Calculated properties

- clean AlN(10$\bar{1}$0) slab, Zr atom (bonded to 4 Cl, and to 2 N of the surface) of intact adsorbed ZrCl4, θ = 1.08 nm⁻²: HSE06 ΔSCF on r2SCAN+rVV10 geometries (remark: its lab check passed, but had no case like this; its calibration, in a metal, may not carry over; less sure, as electrons probably drifted into a level that the hole pulls down; less sure for a transition metal in a compound) core-level Zr 3d5/2 binding energy (from the vacuum level of the adsorbate-free surface, calibrated to one measured line) 187.28 eV
- clean Ru(0001) surface, reaction HfCp(NMe2)3 → C11H22HfN3* + H* (by C-H scission; HfCp(NMe2)3 = (cyclopentadienyl)tris(dimethylamido)hafnium) at a full inhibitor layer of methanesulfonic acid (bound by MeSO3H → CH3SO3* + ½ H2; 5.7 per nm²), simulation cell cross-section 1.57 nm²: r2SCAN+rVV10 (remark: not checked against measurements; a higher saddle may lie on the way; an inhibitor lifts off the surface, over an unknown barrier; includes a rearrangement of the surface; the inhibitors move aside, over an unknown barrier) transition-state energy (relative to the separated reactants) 0.68 eV, activation barrier (from the adsorbed state) 1.45 eV, shift of the transition-state energy by the inhibitor (inhibited less uninhibited surface, each at its best site) 3.74 eV
- 4H-SiC (#186), Cl atom occupying a C lattice site ($\mathrm{Cl_{C}}$), h configuration on the C sublattice, M(q = 0) = 1 μ_B, M(q = -1) = 0 μ_B: HSE06 (remark: such values missed their lab check) emission width at 0 K (hole capture at charge -1) 0.48 eV
- reaction CoCp(CO)* → Co(CO)* + (Cp)* on Co/Si-terminated CoSi(100): harmonic transition-state theory on RPBE//rev-vdW-DF2 log10 of the forward rate constant in s⁻¹ (200 °C) -0.3, log10 of the forward rate constant in s⁻¹ (300 °C) 2.2, log10 of the forward rate constant in s⁻¹ (400 °C) 3.9, log10 of the backward rate constant in s⁻¹ (300 °C, per site at unit coverages) 8.8
- a-InGaZnO (In:Ga:Zn = 10:1:1), Ga atom (bonded to 4 O; 3.64 Å from the defect) at interstitial H (charge +1; as a hydroxyl; nearest metals In at 2.5 Å, In at 2.7 Å, Zn at 2.7 Å, In at 2.9 Å and In at 3.1 Å): r2SCAN (remark: such values missed their lab check; a learned potential made the glass; the sign means little, as η is near 1) quadrupole coupling C_Q of ⁷¹Ga -13.9 MHz, field-gradient asymmetry η 0.96
- bare amorphous InGaZnO4, surface Ga atom (bonded to 3 O; 2.5 Å below the adsorbate-free surface's top heavy atom) beside reacted Si2H6 (split into H3OSi (with O from the slab, with no bond to the surface) and SiH3 (on O)), coverage 0.86 per nm²: r2SCAN ΔSCF on r2SCAN+rVV10 geometries (remark: its lab check passed, but had no case like this; one small patch, and a learned potential made the glass; other products may be lower) core-level Ga 2p3/2 binding-energy shift (relative to the substrate's own line) -0.13 eV, initial-state part of the Ga 2p3/2 shift (relative to the substrate's own line) 0.29 eV, final-state (screening) part of the Ga 2p3/2 shift (relative to the substrate's own line) -0.42 eV
- Ni adatom on Ni/Si-terminated fluorite NiSi2(110), ideal bulk-truncated surface: r2SCAN (remark: not checked against measurements; a lower path may exist; this ideal face wouldn't be stable in equilibrium) Vineyard attempt frequency (across [-110]) 5.7 THz, magnitude of the saddle's imaginary frequency (across [-110]) 2.4 THz
- gaseous GeCl4(NH3), name: amminetetrachlorogermanium: r2SCAN-D4//ωB97X-D3(BJ) (remark: not checked against measurements; DFT may falsely share the charge between the ion's pieces) adiabatic ionization energy (the cation is in loosely held pieces) 9.24 eV
- the reaction NbH3(cyclo[CCHCHCHCH])(Cp)* → NbH3(Cp)* + cyclo[CCHCHCHCH]* on Si-terminated NbSi2(10-12): rev-vdW-DF2 (remark: this method puts whole depositions too far uphill; the surface itself rearranges) reaction energy (each species adsorbed separately) -1.11 eV
- alpha-Al$_{2}$O$_{3}$, pair made of a Cl atom occupying an O lattice site and an Al vacancy defect ($\mathrm{Cl_{O}}$–$\mathrm{Vac_{Al}}$), charge +1, spin 1/2, about C1 symmetry, nucleus: Al with 6 O at 1.80 to 1.98 Å, 1.92 Å from the atom with the most spin: PBEsol on HSE06 geometries (remark: the ground state is unsure) net spin on the atom (in its Voronoi cell) -0.002 electrons
- amorphous HfO$_{2}$ with 6.7 OH per 100 Å² of surface, reaction O-H* + HfI4 → O-HfI3* + HI, at a gas pressure of 10 Pa, in a 1.19 nm² simulation cell: transition-state theory on HSE06-D3(BJ)//r2SCAN+rVV10 (remark: r2SCAN+rVV10 missed its lab check on sticking probabilities; one patch of a glass that a learned potential made; with estimated vibrations) Arrhenius activation energy of the reaction from the adsorbed state (250 °C) 0.69 eV, log10 of the rate constant of the reaction from the adsorbed state in s⁻¹ (250 °C) 5.8, log10 of the reverse rate constant in s⁻¹ (250 °C) 9.6, log10 of the reaction probability per collision (250 °C) 0.0
- α-cristobalite SiO$_{2}$(101) terminated by 4.9 non-geminal single silanol groups per nm², reaction O-MoCl4* + Si2H6 → O-MoHCl3* + SiH2(SiH3)Cl (ligand swap with a co-reactant; following O-H* + MoCl5 → O-MoCl4* + HCl; the grafted Mo is bonded to one O of the surface), periodic surface cell, 1.63 nm²: transition-state theory on rev-vdW-DF2//r2SCAN+rVV10 (remark: not checked against measurements) log10 of the rate of crossing the barrier in s⁻¹ (from the gas at 1 Torr, per free site, 100 °C) -4.7, log10 of the rate of crossing the barrier in s⁻¹ (from the gas at 1 Torr, per free site, 200 °C) -3.5, log10 of the rate of crossing the barrier in s⁻¹ (from the gas at 1 Torr, per free site, 300 °C) -2.6, log10 of the rate of crossing the barrier in s⁻¹ (from the gas at 1 Torr, per free site, 400 °C) -2.0, log10 of the rate constant of crossing the barrier in s⁻¹ (from the adsorbed state, 100 °C) 2.1, log10 of the rate constant of crossing the barrier in s⁻¹ (from the adsorbed state, 200 °C) 4.0
- gaseous SiMe2Ph, name: dimethyl(phenyl)silicon: ωB97M-V//ωB97X-D3(BJ) Si 3p share of the orbital emptied by vertical ionization 60 %, C 2p share of the orbital emptied by vertical ionization 19 %, Si 3s share of the orbital emptied by vertical ionization 10 %, H 1s share of the orbital emptied by vertical ionization 7 %, root-mean-square radius of the orbital emptied by vertical ionization 2.1 Å
- ligand-transfer intermediate in the gas-phase reaction MoOCl$_{4}$ + AlI$_{3}$ → MoOCl$_{3}$I + AlClI$_{2}$, singlet state, after bond formation but before bond cleavage: ωB97X-D3(BJ) Mo-Cl distance (bond that the reaction breaks) 2.53 Å, Mo-Cl Mayer bond order (bond that the reaction breaks) 0.63, Al-I distance (bond that the reaction breaks) 2.54 Å, Al-I Mayer bond order (bond that the reaction breaks) 0.82, Mo-I distance (bond that the reaction forms) 3.03 Å, Mo-I Mayer bond order (bond that the reaction forms) 0.54
- monoclinic (P21/c) HfO2 with Eu on 6.25% of the cation sites and compensating vacancies on 1.56% of the O sites, stress-free, one quasi-random Hf30Eu2O63 cell: r2SCAN+rVV10 effective coordination number of Eu 6.8, mean bond length of Eu 2.300 Å, effective coordination number of Hf 6.6, mean bond length of Hf 2.123 Å, effective coordination number of O 3.4, mean bond length of O 2.131 Å
- gaseous RhCp(N2), name: (cyclopentadienyl)(dinitrogen)rhodium: PBE0-D3(BJ)//ωB97X-D3(BJ) (remark: not checked against measurements) anion vertical detachment energy 1.32 eV
- gas-phase dissociative electron attachment e⁻ + WF5(OSiMe3) → WF4(OSiMe3) + F⁻: PBE0-D3(BJ)//ωB97X-D3(BJ) (remark: not checked against measurements) thermochemical threshold energy at 0 K 1.74 eV
- clean W(110) surface, one impact of a neutral 25 eV Ar atom, incident along the normal, on a line that passes 1.57 Å from W at the top and 1.69 Å from W at the top, slab at 0 K: r2SCAN molecular dynamics (remark: one trajectory, not a mean) greatest depth of the Ar (below the host's highest atom, negative above it) -0.36 Å, closest approach of the projectile to any W atom 1.79 Å, greatest recoil energy of any of the slab's W atoms 5.20 eV
- the aqueous cleavage of the Si-O bond of Si(OH)3-OSiH3 (a cluster model of SiO2) by HF2⁻, 1 further explicit water, etchant at 1 mol/L, associative path: ωB97M-V/C-PCM//B3LYP-D4 (remark: this method missed its lab check; with so few waters the separated reactants lie too high, so the etchant seems too reactive) Gibbs energy of the reactant complex relative to the separated reactants (25 °C) 5.0 kJ/mol, Gibbs energy of the first transition state relative to the separated reactants (Si-F forms, 25 °C) 36.6 kJ/mol, Gibbs energy of the intermediate relative to the separated reactants (adduct, 25 °C) 23.6 kJ/mol, Gibbs energy of the second transition state relative to the separated reactants (Si-O breaks and H transfer, 25 °C) 41.2 kJ/mol, Gibbs energy of the product complex relative to the separated reactants (25 °C) 9.2 kJ/mol
- gas-phase dissociative ionization e⁻ + SnMe3Et → SnMe2Et + CH3⁺ + 2 e⁻: ωB97M-V//ωB97X-D3(BJ) (remark: not checked against measurements) thermochemical threshold energy at 0 K 12.72 eV
- interstitial H at the interfaces of SiO$_{2}$ with both polar surfaces of 4H-SiC, 1.0 Å into the 4H-SiC from interface 1, the Si face, (0001), of 4H-SiC against SiO2, bonded to 1 C + 1 Si at charge +1, bonded to 3 Si at charge -1: HSE06 (remark: one site in one model; shallow levels aren't counted; its depth differs with its charge) stable charge with the Fermi level at the VBM of 4H-SiC 1 e, stable charge with the Fermi level at the CBM of 4H-SiC -1 e
- a free-standing (110) film of 8 cation layers cut from polar orthorhombic (Pca21) Hf0.5Zr0.5O2, polar axis c, Hf and Zr in alternate planes, with 1 × (3 O replaced by 2 N) on each face per 37 Å² cell: r2SCAN+rVV10 (remark: not checked against measurements) effective coordination number in cation layer 1 (counted from the face with the higher vacuum level) 4.9, effective coordination number in cation layer 2 (counted from the face with the higher vacuum level) 6.1, effective coordination number in cation layer 3 (counted from the face with the higher vacuum level) 6.8, effective coordination number in cation layer 4 (counted from the face with the higher vacuum level) 6.6, effective coordination number in cation layer 5 (counted from the face with the higher vacuum level) 6.6, effective coordination number in cation layer 6 (counted from the face with the higher vacuum level) 6.7
- amorphous Si$_{3}$N$_{4}$ surface with 4.3 NH$_{2}$ nm⁻² and 4.3 NH nm⁻², tricarbonyl(trimethylenemethane)ruthenium adsorbed on a full inhibitor layer of dichlorodimethylsilane (bound by SiMe2Cl2 + H* → SiC2H6Cl* + HCl; 2.6 per nm²), simulation cell cross-section 1.16 nm²: optB88-vdW//r2SCAN+rVV10 (remark: not checked against measurements; one patch of a glass that a learned potential made; the slab has a lower form) molecular adsorption energy (negative if bound) -0.73 eV
- L12 TaRh$_{3}$ (#221): r2SCAN (remark: not checked against measurements) ballistic conductance per area (across the (001) plane) 0.765 ×10¹⁵ S/m², ballistic conductance per area (across the (110) plane) 0.737 ×10¹⁵ S/m², ballistic conductance per area (across the (111) plane) 0.750 ×10¹⁵ S/m², ballistic conductance per area (mean over all planes) 0.751 ×10¹⁵ S/m²
- HfI$_{4}$/H/Si$_{0.5}$Ge$_{0.5}$(100)-(2×1) with 1 ML H, i.e. one H per surface dimer atom, molecular adsorbate, areal density 0.82 nm⁻²: r2SCAN+rVV10 (remark: not checked against measurements; one random arrangement of the alloy) adsorption energy (negative if bound) -0.53 eV
- reaction CH$_{2}$CHCO* + O* → CH$_{2}$CCO* + OH* on the Rh(111) surface: harmonic transition-state theory on RPBE//rev-vdW-DF2 log10 of the forward rate constant in s⁻¹ (200 °C, per site at unit coverages) -1.0, log10 of the forward rate constant in s⁻¹ (300 °C, per site at unit coverages) 1.7, log10 of the forward rate constant in s⁻¹ (400 °C, per site at unit coverages) 3.6, log10 of the backward rate constant in s⁻¹ (300 °C, per site at unit coverages) 3.4
- the reaction RuH2(PF3)3* → RuH(PF3)3* + H* on Al-terminated RuAl(100): harmonic transition-state theory on RPBE//rev-vdW-DF2 log10 of the forward rate constant in s⁻¹ (200 °C) 10.4, log10 of the forward rate constant in s⁻¹ (300 °C) 10.8, log10 of the forward rate constant in s⁻¹ (400 °C) 11.1, log10 of the backward rate constant in s⁻¹ (300 °C, per site at unit coverages) 4.9
- BCl$_{3}$ adsorbed on the clean Pd(111) surface, molecular adsorbate, areal density 0.95 nm⁻²: r2SCAN+rVV10 shortest bond from adsorbate Cl to surface Pd 2.59 Å, shortest bond from adsorbate B to surface Pd 2.03 Å, largest change in B-Cl bond length on adsorption 0.115 Å
- wurtzite-type AlN with neodymium substituted on 4.17% of the cation sites, fully relaxed Al$_{46}$Nd$_{2}$N$_{48}$ supercell, one special quasi-random structure: PBEsol longitudinal sound speed along c at open circuit 10.07 km/s
- an isolated pair of neutral Be and C atoms, lowest electronic state found, relative to the separate atoms: scalar-relativistic LDA (remark: not checked against measurements) interaction energy (0.6 Å apart) 45.91 eV, interaction energy (0.7 Å apart) 29.66 eV, interaction energy (0.8 Å apart) 19.01 eV, interaction energy (0.9 Å apart) 11.52 eV, interaction energy (1 Å apart) 6.447 eV, interaction energy (1.1 Å apart) 2.795 eV
- vapor-phase conversion of WCl$_{6}$ and SiH$_{2}$Cl$_{2}$ into WHCl$_{5}$ and SiHCl$_{3}$ by exchange of ligands: transition-state theory with Eckart tunneling on ωB97M-V//ωB97X-D3(BJ) (remark: not checked against measurements) log10 of the rate constant in cm³ molecule⁻¹ s⁻¹ (100 °C, high-pressure limit) -27.0, log10 of the rate constant in cm³ molecule⁻¹ s⁻¹ (200 °C, high-pressure limit) -24.4, log10 of the rate constant in cm³ molecule⁻¹ s⁻¹ (300 °C, high-pressure limit) -22.7, log10 of the rate constant in cm³ molecule⁻¹ s⁻¹ (400 °C, high-pressure limit) -21.5
- IrF$_{6}$ on Ir(111): r2SCAN+rVV10//rev-vdW-DF2 (remark: the same calculation in rev-vdW-DF2 missed its lab check on binding energies) harmonic free energy of adsorption at 10 Pa (200 °C) -1.69 eV, harmonic free energy of adsorption at 10 Pa (300 °C) -1.45 eV, harmonic free energy of adsorption at 10 Pa (400 °C) -1.21 eV